DFT results

At the r²SCAN level, tetragonal hafnium oxysulfide (HfOS) (P4/nmm) shows a magnetic moment per atom of 0.00 μB per atom. According to r²SCAN, hexagonal europium actinium beryllium silicide (EuAcBe2Si2) (P63/mmc) has a magnetic moment per atom of 1.33 μB per atom. According to r²SCAN, tetragonal gadolinium tungsten ruthenium silicide (GdWRu4Si3) (P4/nmm) has a magnetic moment per atom of 0.00 μB per atom. At the GGA-PBEsol level, tetragonal manganese iron aluminum silicide (MnFe4Al2Si) (P4/mmm) shows a magnetic moment per atom of 0.00 μB per atom. At the r2SCAN+rVV10 level, triclinic MoSI (P-1) shows a magnetic moment per atom of 0.00 μB per atom. According to r²SCAN, tetragonal K-In compound KIn4 (I4/mmm) has a magnetic moment per atom of 0.00 μB per atom. According to r²SCAN, cubic cadmium iron sulfide (CdFe3S4) (P-43m) (remark: the magnetic order is undecided) has a magnetic moment per atom of 0.00 μB per atom. At the HSE level, K3YIr2O9 (P-3m1) shows a magnetic moment per atom of 0.00 μB per atom. According to r2SCAN+U, LiZnCrF6 (P312) has a magnetic moment per atom of 0.33 μB per atom. According to r²SCAN, tetragonal KTi2OTe2 (P4/mmm) has a magnetic moment per atom of 0.00 μB per atom. According to r²SCAN, tetragonal Ba2Mn2CuGaP4 (P-4m2) has a magnetic moment per atom of 0.00 μB per atom. At the r²SCAN level, trigonal lithium niobium sulfide (LiNb2S4) (P-3m1) shows a magnetic moment per atom of 0.00 μB per atom.